Crystal  Case  Theory  TS distance between the H and Al atoms that become bonded [Å]  TS distance between the Si and O atoms that become bonded [Å]  TS bond length of the Si–H bond that is cleaved [Å]  Lower bound on the imaginary mode frequency at the first-order saddle point [cm-1]
bare α-Al2O3(0001)  reaction SiH3* → SiH2* + H* (further dissociation; following SiH3(NiPr2) → SiH3* + NiPr2*; the grafted Si is bonded to one O of the surface), 1.37 nm² cell  r2SCAN+rVV10  1.88  2.52  1.58  142